reaction Mo(EtCp)* → Mo(cyclo[C(CH2CH2)CHCHCHCH])* + H* on Mo(110) | r2SCAN+rVV10//rev-vdW-DF2 (remark: this method puts whole depositions too far uphill) | reaction energy with each species adsorbed separately -0.55 eV
AlF$_{3}$* → AlF$_{2}$* + F* on Ru(0001) | r2SCAN+rVV10//rev-vdW-DF2 (remark: this method puts whole depositions too far uphill) | reaction energy with each species adsorbed separately 0.94 eV